Computed values

Task: estimate the GGA-PBEsol result for CdPbTe2 (space group R-3m, rhombohedral) (+1% biaxial strain in the (11-20) plane, other dimensions held).
Answer: density of states within about 0.2 eV of the Fermi energy 0.130 states/eV per atom, E(ε) − E(0) 1.815 meV atom⁻¹ and mean biaxial stress (tension positive) 1.077 GPa

Task: estimate the GGA-PBE result for Cd3S3SeZn (space group R3m, rhombohedral).
Answer: formation energy per atom -0.65 eV per atom

Task: estimate the PET-OMat-S (machine-learned potential) result for AsGaInN (space group R3m, rhombohedral).
Answer: modulus of rigidity (Hill average) 40.43 GPa, VRH-averaged elastic modulus E 103.8 GPa, c11 149.4 GPa, c12 50.61 GPa, c13 37.65 GPa and c33 167.1 GPa

Q: What does optB86b-vdW give for Cu3KS4V (space group P-43m, cubic)?
A: The density of states within about 0.2 eV of the Fermi energy is 0.470 states/eV per atom, the spin polarisation near the Fermi level is 99.99 % and the largest on-site spin moment is 0.928 Bohr magnetons.